Computed values

Mo(CO)₆ adsorbed on fluorinated bixbyite In₂O₃(111) with 3.4 bridging F per nm², coverage 0.56 per nm², intact | r2SCAN+rVV10 | shortest O_ads–In_surf bond distance 2.61 Å | largest-magnitude change in Mo-C bond length on adsorption (signed) -0.032 Å | largest-magnitude change in C-O bond length on adsorption (signed) 0.013 Å